* LaNa9Si4S12 (C2): r²SCAN electron mass 4° off the c-axis 2.6 m_e, electron effective mass along the b axis 4.1 m_e, effective mass of conduction electrons along a direction inclined 4° to the reciprocal lattice vector a* 12 m_e
* K2ZnSnF6 (R-3): r²SCAN Sn 5p orbital occupancy per atom 0.7, mean energy of the filled tin 5p states measured from the valence band edge -5.09 eV, F 2p orbital occupancy per atom 5.7, mean energy of the filled fluorine 2p states measured from the valence band edge -4.27 eV
* Mg5B3O9F (Pnma): HSE calculated VBM–CBM gap 7.27 eV
* Cu2MgGe (Cmcm): HSE calculated VBM–CBM gap 0.00 eV
* Tl8Br4Cl3F (C2/m): r2SCAN+rVV10 Cl 3p orbital occupancy per atom 5.4, mean energy of the filled chlorine 3p states measured from the valence band edge -2.69 eV, F 2p orbital occupancy per atom 5.6, mean energy of the filled fluorine 2p states measured from the valence band edge -2.99 eV
* SnPdRhLaAs (P4/nmm): r²SCAN first-neighbor distance r(Rh–As) 2.48 Å, first-neighbor distance r(Rh–Sn) 2.65 Å, first-neighbor distance r(Pd–Sn) 2.67 Å, first-neighbor distance r(La–As) 3.22 Å
* RbPrSe2 (R-3m): r2SCAN+rVV10 bulk/shear modulus ratio 1.64, speed of sound (longitudinal) 3.76 km s⁻¹, sound velocity vT (shear mode) 2.18 km s⁻¹, mean sound velocity vm 2.42 km s⁻¹, Debye characteristic temperature 225 K, minimum lattice thermal conductivity κ_min 0.44 W/mK
* Y2Ir2Al3 (C2/m): r²SCAN unscreened Drude plasma frequency ħω_p 3.91 eV, smallest principal Drude plasma energy ħω_p 3.20 eV, lowest bulk plasmon energy 16.23 eV, plasmonic FOM (−Re ε/Im ε) at 633 nm 0.10, solar absorptance of an opaque sample 46 %, T_lum (film thickness 10 nm) 35 %